Computed values

Compound & Space group & System & Method & Remark & Result \\
\hline
ZrNb$_{6}$C$_{2}$N$_{5}$ & #44 & - & DFT (PBEsol) & - & formation energy from the elements -1.11 eV/atom \\
SSeTeZn₃ & No. 44 & - & DFT (LDA) & - & calculated E$_{gap}$ 0.94 eV \\
wurtzite indium(III) antimonide & #186 & +2.4% [0001] uniaxial strain & hybrid DFT (HSE06) & doubtful: the k-mesh, or the interpolation on it, may be too coarse & E(ε) − E(0) 5.787 meV atom⁻¹; σ (uniaxial, tension positive) 2.306 GPa \\
Hf4Se2TeS5 & Cm & - & GW (G0W0 from r2SCAN) & - & calculated min. direct gap 1.354 eV \\
Ca$_{2}$In & #189 & - & WC & - & formation energy from the elements -0.40 eV/atom \\
Mn$_{2}$Co$_{3}$Pt$_{4}$Ni$_{3}$ & #10 & (001) in-plane biaxial strain of +3% & DFT (r2SCAN) & - & D(E) averaged from about 0.4 eV below to about 0.4 eV above E$_{F}$ 0.829 states/eV per atom; electron spin polarization in an energy window around E$_{F}$ -54.61 %; largest local magnetic moment (spin contribution) 3.724 Bohr magnetons \\
Au$_{5}$Pt & #189 & - & HSE12s & - & D(E) averaged from about 0.2 eV below to about 0.2 eV above E$_{F}$ 0.264 states/eV per atom \\
alpha-niobium dioxide & - & shear strain of +3.6% between the [001] and [110] directions & MN12-SX & - & calculated min. direct gap 1.776 eV \\